crystal	case	method	remark	result
bare RuAl(110)	surface Al atom (bonded to 6 Ru and 3 Al, and to F and C of the adsorbate; 0.1 Å above the adsorbate-free surface's top heavy atom) beside reacted CF (split into C (on Al and Ru) and F (on Al and Ru)), coverage 1.00 per nm²	r2SCAN ΔSCF on r2SCAN+rVV10 geometries	its lab check passed, but had no case like this; other products may be lower	Al 2p3/2 core-level shift with respect to the substrate line 1.18 eV; initial-state component of the Al 2p3/2 binding energy shift with respect to the substrate line 1.03 eV; Al 2p3/2 final-state shift vs. the substrate line 0.15 eV
S substituting for Ni at the Σ5 (310)[001] symmetric tilt grain boundary in NiAl with the CsCl structure	on the most open Ni site of the GB, 1 solute/0.78 nm²	DFT (r2SCAN)	not checked against measurements; the solute relaxes over 1 Å off that site	ΔE_seg from a substitutional site in bulk NiAl (negative = attractive) -1.78 eV